First-principles data

crystal, system, theory, remark, mean NN distance dNN of Mg [angstrom], shift of Mg away from its nominal lattice site [angstrom], ⟨dNN⟩ of the replaced atom in the pure host [angstrom]
BAs (F-43m) at a substitutional Mg doping level of 5.7×10²⁰ cm⁻³ (B-site dopant fraction x = 1.56%), "regular array of uncharged dopant atoms, r2SCAN-optimized cell of the undoped host, site point group -43m", r2SCAN, not checked against measurements, 2.343, 0.00, 2.072